Calculated properties

Compound & Space group & Functional & Result \\
\hline
AcSeF & P63/mmc & r²SCAN & minimum Ac–F interatomic distance 2.52 Å; minimum Ac–Se interatomic distance 3.29 Å \\
Er-Au compound ErAu$_{3}$ & #59 & r²SCAN & shortest Au–Au bond length 2.93 Å; minimum Er–Au interatomic distance 2.96 Å \\
calcium nickel copper nitride (Ca$_{2}$NiCuN) & #123 & r²SCAN & minimum Ni–N interatomic distance 1.79 Å; minimum Ca–N interatomic distance 2.47 Å; minimum Ca–Cu interatomic distance 3.05 Å \\
W-Rh-Pt compound WRhPt$_{6}$ & #139 & r²SCAN & minimum Rh–Pt interatomic distance 2.70 Å; minimum W–Pt interatomic distance 2.70 Å; shortest Pt–Pt bond length 2.78 Å \\
manganese cobalt aluminum carbide (MnCo$_{2}$AlC) & #123 & r²SCAN & minimum Co–C interatomic distance 1.88 Å; minimum Mn–C interatomic distance 1.88 Å; minimum Mn–Al interatomic distance 2.66 Å \\
Ni-Pt-Cu compound Ni$_{2}$PtCu$_{5}$ & #139 & r²SCAN & minimum Ni–Cu interatomic distance 2.47 Å; minimum Pt–Cu interatomic distance 2.57 Å \\
Hf-Zr-Ru compound HfZr$_{4}$Ru & #12 & r²SCAN & minimum Zr–Ru interatomic distance 2.65 Å; minimum Hf–Ru interatomic distance 3.00 Å \\
anti-Ruddlesden-Popper Sr$_{4}$P$_{2}$O & - & r2SCAN+rVV10 & minimum Sr–O interatomic distance 2.39 Å; minimum Sr–P interatomic distance 3.03 Å \\